Computed values

compound  space group  theory  formation energy per atom [eV atom⁻¹]
C12H10AgN5O3  P-1, no. 2  r2SCAN+rVV10  -0.02
BaCrH6Na  F-43m, no. 216  DFT-r2SCAN  -0.39
F9HgK3Mg2  P-3m1, no. 164  DFT-r2SCAN  -3.09
Cs2F6Pu  P-3m1, no. 164  DFT-r2SCAN  -3.55
Er3Fe5O12  Ia-3d  r2SCAN+U  -2.61
C13H14O3S  P-1, no. 2  r2SCAN+rVV10  -0.24
Mg4NiZn3  P4/mmm  DFT-r2SCAN  -0.09
IrMnNi2  I-4m2, no. 119  DFT-r2SCAN  -0.19
Li3Mn2Se6U  C2/m, no. 12  DFT-r2SCAN  -1.28
TlIn5Se8  C2/m  r2SCAN+rVV10  -0.67
Ge3Rh4SnY2  P-4m2, no. 115  DFT-r2SCAN  -0.86
F12In3K2Rb  R-3m, no. 166  DFT-r2SCAN  -2.89
Cs2Pa3RbS8  P1, no. 1  r2SCAN+rVV10  -1.74
Ag3RuF6  P21/c  DFT-r2SCAN  -1.46
La2Mo2N5  P4/mmm, no. 123  DFT-r2SCAN  -1.15
C15H10ClNO2  P-1  r2SCAN+rVV10  -0.12
B12CeK  Fm-3m, no. 225  DFT-r2SCAN  -0.40
AlAuBa  P2_13, no. 198  DFT-r2SCAN  -0.70
Cd3F2O2  P2_1/c, no. 14  DFT-r2SCAN  -1.72
Co4SiY  P-6m2, no. 187  DFT-r2SCAN  -0.28
CoGa4  Im-3m  DFT-r2SCAN  -0.08
Co5Ru  Cm  DFT-r2SCAN  0.11
Bi3Ca2La3  P6_3/mcm, no. 193  r2SCAN+rVV10  -0.98
AcBiOSe2  P4/nmm  r2SCAN+rVV10  -1.93
Ag4InSc5  P4/mmm, no. 123  DFT-r2SCAN  -0.32
Zr4MoIr3  I4/mmm  DFT-r2SCAN  -0.77
N3OTi3  I-43m, no. 217  DFT-r2SCAN  -2.08
B6Nb2Y  P6/mmm, no. 191  DFT-r2SCAN  -0.73
Br6Cs2HgS  I4/mmm, no. 139  r2SCAN+rVV10  -1.00
Ca2Ga5Pd4  Fmmm, no. 69  DFT-r2SCAN  -0.68
C16H19BrN2O2  P2_1, no. 4  r2SCAN+rVV10  -0.15
BaF6GaLi  P312, no. 149  DFT-r2SCAN  -3.44